dissociation of adsorbed CH$_2$CH into adsorbed CH$_2$C and H on the Al/Ir-terminated IrAl(110) surface
functional: harmonic transition-state theory on optB88-vdW//rev-vdW-DF2
remark: the same calculation in rev-vdW-DF2 missed its lab check on barriers
log10 of the forward rate constant in s⁻¹ at 200 °C: 8.6
log10 of the forward rate constant in s⁻¹ at 300 °C: 9.4
log10 of the forward rate constant in s⁻¹ at 400 °C: 10.0
common logarithm of the rate constant of the back reaction in s⁻¹ per site, at 300 °C and unit coverages: 7.4

pyridine adsorbed on dried amorphous SiO2, with strained, exposed Si and 1.4 free OH per nm², undissociated, 0.69 molecules/nm²
functional: RPBE-D3//r²SCAN+rVV10
remark: the same calculation in r2SCAN+rVV10 missed its lab check; one small patch, and a learned potential made the glass; the surface is metastable, as it has a lower form
adsorption energy (negative if bound): -1.65 eV

complex-formation step [Cu(H$_2$O)$_4$]⁺ + CN⁻ → [Cu(CN)(H$_2$O)$_3$] + H$_2$O in aqueous medium, ligand, in any protonation state: cyanide
functional: r²SCAN-D4/SMD//B3LYP-D4 with no outer waters
remark: the same calculation in ωB97M-V/SMD missed its lab check; the method's mean absolute error on like measurements is 8.8 log units
common logarithm of the equilibrium binding constant at 25 °C: 23.2

amorphous oxide of In and Ga in the atomic ratio 1:1, Ga atom (bonded to 4 O; 3.64 Å from the defect) at an O vacancy (charge +2; the missing O was bonded to 2 In and 1 Ga; nearest metals In at 2.1 Å, In at 2.4 Å, Ga at 2.6 Å, Ga at 3.6 Å and In at 3.7 Å)
functional: r2SCAN meta-GGA
remark: such values missed their lab check; a learned potential made the glass; includes a lasting rearrangement of the glass
nuclear quadrupole coupling constant C_Q of ⁷¹Ga: -8.0 MHz
quadrupolar asymmetry parameter η$_Q$: 0.80

gaseous BH2(OMe), name: methoxyborane
functional: ωB97X-D3(BJ)
zero-point energy E$_{ZP}$: 1.744 eV
harmonic frequency of the softest vibrational mode: 127 cm^-1
largest harmonic wavenumber: 3148 cm^-1

HZO (HfZrO$_4$) in No. 2, antimony substitutional on hafnium, ordered phase of the alloy
functional: r2SCAN meta-GGA
d$_{min}$(Sb–O), q = +1: 1.98 angstrom
magnitude of the Sb displacement from its lattice site for defect charge +1: 0.08 angstrom

diamond cubic Si in Fd-3m, Al on Si's site next to In on Si's site, charge -1, spin 1/2, about C3v symmetry, nucleus: Si with 3 Si at 2.34 to 2.35 Å and 1 Al at 2.39 Å, 2.39 Å from the atom with the most spin, mean of 3 alike
functional: HSE06 hybrid DFT
N↑ − N↓ in the atom's Voronoi cell: 0.025 electrons
s contribution to the site's PAW-sphere spin magnetisation: 0.001 electrons
atomic p spin population ρ$_p$ (PAW sphere): 0.006 electrons
d-orbital spin population in the atom's PAW sphere: 0.003 electrons

gas-phase ligand-exchange reaction NbBr$_5$ + Al(CH$_3$)$_3$ → Nb(CH$_3$)Br$_4$ + Al(CH$_3$)$_2$Br
functional: ωB97M-V//ωB97X-D3(BJ)
remark: not checked against measurements
enthalpy change of the reaction at 298 K: -56.2 kJ mol⁻¹
reaction Gibbs free energy (T = 100 °C, p = 1 bar): -62.3 kJ mol⁻¹
reaction Gibbs free energy (T = 200 °C, p = 1 bar): -64.1 kJ mol⁻¹
reaction Gibbs free energy (T = 300 °C, p = 1 bar): -66.0 kJ mol⁻¹
reaction Gibbs free energy (T = 400 °C, p = 1 bar): -67.9 kJ mol⁻¹

wurtzite AlN co-doped with Ca (25% of cation sites) and Si (25% of cation sites), 0 GPa, Al$_{24}$Ca$_{12}$Si$_{12}$N$_{48}$ quasirandom supercell, single configuration
functional: HSE06 hybrid DFT
longitudinal wave velocity along the c axis at constant electric displacement: 9.14 km s⁻¹

pristine Ru(0001), reaction HfCp(NMe2)3 → C11H22HfN3* + H* (by C-H scission; HfCp(NMe2)3 = (cyclopentadienyl)tris(dimethylamido)hafnium) at a full inhibitor layer of trimethylamine (bound by NMe3 → C3H8N* + ½ H2; 3.2 per nm²), less one molecule per cell,, at a gas pressure of 10 Pa, in a 1.57 nm² simulation cell
functional: transition-state theory on optB88-vdW//r²SCAN+rVV10
remark: not checked against measurements; with estimated vibrations
Arrhenius activation energy for reaction from the adsorbed state (250 °C): 0.44 eV
log k (base 10, k in s⁻¹) for the surface reaction from the adsorbed state at 250 °C: 4.1
log10 of the rate constant of the reverse reaction in s⁻¹ at 250 °C: 7.6
log10 of the reaction probability per impingement at T = 250 °C: -4.7

amorphous phase of In-Ga-Zn-O with 5:1:3 cation stoichiometry, In atom (bonded to 6 O; 3.89 Å from the defect) at an O vacancy (charge +2; the missing O was bonded to 1 Ga and 2 Zn; nearest metals Zn at 2.4 Å, Zn at 2.5 Å, Ga at 2.7 Å, In at 2.9 Å and Ga at 3.4 Å)
functional: LAK on r²SCAN geometries
remark: such values missed their lab check, which had only other elements; a learned potential made the glass; the sign means little, as η is near 1
¹¹⁵In quadrupolar coupling constant C_Q: -130 MHz

amorphous In-Ga-Zn oxide (In:Ga:Zn = 1:3:6), Ga atom (bonded to 4 O; to 5 O without the defect; 2.19 Å from the defect) at an O vacancy holding one H (charge +1; as H on metal; the missing O was bonded to 2 In, 1 Ga and 1 Zn; nearest metals In at 1.8 Å, Zn at 2.2 Å, Ga at 2.2 Å, In at 2.5 Å and Zn at 3.4 Å)
functional: r2SCAN meta-GGA
remark: such values missed their lab check; a learned potential made the glass; includes a lasting rearrangement of the glass
nuclear quadrupole coupling constant C_Q of ⁷¹Ga: 29.5 MHz
quadrupolar asymmetry parameter η$_Q$: 0.40

zinc-blende ZnTe, nickel substitutional on zinc
functional: r²SCAN+rVV10 with HSE06 band edges
remark: this method missed its lab check on levels
zero-phonon line for electron capture in charge state 0: 1.19 eV
reorganisation energy λ for electron capture by a centre of charge 0: 0.17 eV
avg. phonon energy (e⁻ capture at q = 0): 17 meV
lower bound on the electron–phonon coupling strength (Huang–Rhys S) for electron capture at defect charge 0: 10.2
classical barrier for nonradiative electron capture in the 0 charge state: 1.46 eV
emission FWHM at 300 K for electron capture in charge state 0: 0.23 eV

the reaction SiH2OC(CH3)(CHC(CH3)(O))* → SiHOC(CH3)(CHC(CH3)(O))* + H* on Ir(211)
functional: optB88-vdW//rev-vdW-DF2
remark: not checked against measurements; a pose with a barely broken bond is lower
reaction energy E$_{rxn}$, non-interacting separate adsorbates: -1.16 eV

4H-silicon carbide in No. 186, vacancy–titanium defect pair (V$_{C}$–Ti$_{Si}$), hexagonal C site plus cubic (k) Si site, M(q = -1) = 1 μ_B, M(q = -2) = 0 μ_B
functional: HSE06 hybrid DFT
(-/2-) double acceptor level above the valence band: 2.41 eV
(-/2-) double acceptor level below the conduction band: 0.73 eV

the gas-phase dissociative ionization e⁻ + TiCl4(NCMe) → TiCl3(NCMe) + Cl⁺ + 2 e⁻, NCMe: acetonitrile
functional: ωB97M-V//ωB97X-D3(BJ)
remark: not checked against measurements
0 K thermochemical limit for the reaction: 15.88 eV

α-gallium nitride, boron substitutional on gallium, uncharged defects at 1E20/cm3, mean over crystal directions
functional: PBEsol (partly with r²SCAN force constants) + T-matrix and Boltzmann transport
remark: the same calculation in r2SCAN missed its lab check; from a small supercell, whose images affect the defect strongly
κ$_L$ reduction at 300 K: 35 %
extra thermal resistivity at T = 300 K: 2.4 m K/kW

H$_2$* on Cl-precovered Rh(111), 7.0 Cl nm⁻², slab area 1.01 × 10⁻¹⁴ cm² per cell
functional: RPBE//rev-vdW-DF2
remark: the same calculation in rev-vdW-DF2 missed its lab check on clean surfaces; it may split as it lands; it binds differently on the clean surface
adsorption energy relative to that on the clean surface (positive = destabilized): 0.26 eV

O vacancy with added H near the interface of SiO2 on 4H-SiC(11-20), 0.6 angstroms inside the SiO$_2$ (amorphous) from interface 1
functional: HSE06 hybrid DFT
remark: one site in one model; the passivant doesn't stay bonded at the defect; this method missed its lab check
+1/-1 trap level above the valence band edge of 4H-SiC: 1.69 eV

bare C54-TiSi2(001), reaction [C4H10O3P]* + Ru(tmm)(CO)3 → [C4H10O3P]Ru(tmm)(CO)2* + CO (Ru(tmm)(CO)3 = tricarbonyl(trimethylenemethane)ruthenium) at a full inhibitor layer of butylphosphonic acid (bound by BuPO3H2 → PC4H10O3* + H*; 3.8 per nm²), less one molecule per cell,, 1.57 nm² cell, gas at 10 Pa
functional: transition-state theory on r²SCAN+rVV10
remark: not checked against measurements; an unconfirmed saddle; the slab has a lower form; with estimated vibrations
Arrhenius activation energy for reaction from the adsorbed state (250 °C): 1.77 eV
log10(A / s⁻¹) for the reaction from the adsorbed state at 250 °C: 11.4
log k (base 10, k in s⁻¹) for the surface reaction from the adsorbed state at 250 °C: -5.6
log10 of the rate constant of the reverse reaction in s⁻¹ at 250 °C: 8.1
log10 of the reaction probability per impingement at T = 250 °C: -17.6

2H-tungsten disulfide, palladium interstitial defect
functional: HSE06 hybrid DFT
d$_{min}$(Pd–S), q = 0: 2.20 angstrom

gaseous 1-ethylcyclopentadiene (EtCpH), C atom (bonded to 2 H and 2 C; C-C 1.49 to 1.52 Å), molecule in isolation
functional: PBEsol ΔSCF on r²SCAN+rVV10 geometries
vacuum-referenced C 1s core-level binding energy calibrated against one experimental peak: 290.74 eV
C 1s binding energy shift relative to C bonded to 4 H in gas-phase CH$_4$: -0.10 eV

clean (-111) face of ZrO$_2$ in the monoclinic phase, O atom (bonded to C, and to Zr of the surface; O-C 1.27 Å, O-surface Zr 2.20 Å) of intact adsorbed Mo(CO)6, θ = 0.75 nm⁻²
functional: r²SCAN ΔSCF on r²SCAN+rVV10 geometries
remark: its lab check passed, but had no case like this
oxygen 1s ionisation energy referred to the adsorbate-free surface's vacuum level after calibration against a single measured line: 536.19 eV
ΔBE(O 1s) vs. the substrate peak: 1.04 eV
initial-state part of BE(O 1s) − BE(substrate O 1s): 0.35 eV
ΔBE_final(O 1s) vs. substrate peak: 0.69 eV

V_O in a monoclinic-HfO$_2$(010) stack between Mo(110) electrodes, interface #1, 8.7 Å from the electrode's outermost atomic layer, in the monoclinic phase of HfO$_2$, CN = 3 (Hf), 9.4×10¹³/cm²
functional: LAK
remark: one site in one model
stable charge state for E$_F$ at the electrode Fermi level: 0.00 e
defect-induced gain in Bader electrons of the electrode: 0.01

V–Fe pair (neutral atoms, isolated), lowest electronic state found, head-on collision, vs. center-of-mass energy
functional: scalar-relativistic ωB97M-V
remark: not checked against measurements
r$_{min}$ at 1 eV: 1.535 angstrom
r$_{min}$ at 3 eV: 1.403 angstrom
r$_{min}$ at 10 eV: 1.248 angstrom
r$_{min}$ at 30 eV: 1.086 angstrom
r$_{min}$ at 100 eV: 0.877 angstrom
r$_{min}$ at 300 eV: 0.688 angstrom

an O vacancy near the interface of amorphous HfO2 on amorphous SiO2, 1.2 Å into the amorphous HfO2 from interface 1, total charge 0, reaction: the O vacancy + H2 → 2 H on its cations
functional: r2SCAN meta-GGA
remark: one path at one site in one model; the H2 is bound to the site; not checked against measurements
E$_a$ (forward): 0.09 eV
reverse barrier: 1.91 eV
reaction energy, ΔE: -1.81 eV

pristine Mo(110), inhibitor layer of benzenethiol (bound by PhSH → C6H5* + S* + ½ H2), 1.54 nm² of surface per supercell
functional: rev-vdW-DF2//r²SCAN+rVV10
remark: r2SCAN+rVV10 missed its lab check on layers' densities and losses; the first product reacted further; this form may be reached only by further steps
saturation packing density, limited by available sites or by a loss of over 2.0 eV in energy gain relative to the first molecule: 2.0 molecules per nm²

6-atom Mo cluster on TiN(111) capped by 1 ML F occupying the N sites of the following layer
functional: r²SCAN+rVV10
remark: an idealized termination; this method missed its lab check; reactions weren't searched for, so a lower one may exist
energy of the configuration with broken surface bonds relative to the lowest-energy intact one: -2.77 eV

gaseous RuOCl⁻, quintet, anion of: chlorooxoruthenium
functional: ωB97M-V//ωB97X-D3(BJ)
remark: the singlet is spin-contaminated, so the true gap may differ much
ΔE(quintet → singlet) excluding zero-point energy: 0.33 eV

tantalum trialuminide (Al$_3$Ta) in No. 139, native aluminum interstitial, Al3Ti-type structure
functional: GGA-PBEsol
remark: the same calculation in r2SCAN missed its lab check on diffusion in compounds
basal-plane migration energy: 1.09 eV
basal-plane diffusion activation energy Q, E$_f$ + E$_m$, stoichiometric composition at 300 °C: 5.18 eV
migration barrier along c: 1.68 eV
Q∥c (formation plus migration), stoichiometric crystal at 300 °C: 5.76 eV

the reaction SiF3N(CH3)2* → N(CH3)2* + SiF3* on Si-terminated MnP-type RhSi(011) (axes b < a < c)
functional: harmonic transition-state theory on optB88-vdW//rev-vdW-DF2
remark: the same calculation in rev-vdW-DF2 missed its lab check on barriers
log10 of the forward rate constant in s⁻¹ at 200 °C: 9.8
log10 of the forward rate constant in s⁻¹ at 300 °C: 10.2
log10 of the forward rate constant in s⁻¹ at 400 °C: 10.5
common logarithm of the rate constant of the back reaction in s⁻¹ per site, at 300 °C and unit coverages: 3.5
log10 of the reaction probability per incident gas molecule at 300 °C: -0.4

amorphous oxide of In and Ga in the atomic ratio 1:5, O atom (neighbours Ga at 1.82 Å (which has 3 O), In at 2.11 Å (5 O), Ga at 2.21 Å (5 O); 2.68 Å from the defect) at an O vacancy (charge +1; the missing O was bonded to 4 Ga; nearest metals Ga at 1.9 Å, Ga at 2.1 Å, Ga at 2.4 Å, Ga at 2.4 Å and Ga at 3.2 Å)
functional: HSE06 on r²SCAN geometries
remark: a learned potential made the glass; this form is never the stable one in HSE06
atomic s spin population ρ$_s$ in the PAW sphere: 0.008 electrons
p-electron spin moment of the atom within its PAW sphere: 0.068 electrons